DFT results

[r²SCAN+rVV10] single Zr atom on a suspended 1T-PtSe2 monolayer containing a single Pt vacancy, at the top of the penetration barrier: E_def(sheet) = 5.32 eV
[r²SCAN+rVV10] single Cd atom on freestanding 1T-HfS2 monolayer with two S vacancies at nearest sites on opposite faces, at the top of the penetration barrier: E_def(sheet) = 0.83 eV